Simulation summary

Task: estimate the r2SCAN meta-GGA result for an O vacancy with 2 N in place of 2 O beside it near the interface of amorphous SiO2 on β-Ga2O3(-201) (1.0 Å into β-Ga₂O₃ from interface 1) (remark: one site in one model; the defect moves or rebonds away from this site; includes a wider rearrangement of the stack; not checked against measurements).
Answer: passivation reaction energy (negative if exothermic) exchanging atoms with N2 molecules and O2 molecules (Fermi level at mid-gap of β-Ga2O3) 5.99 eV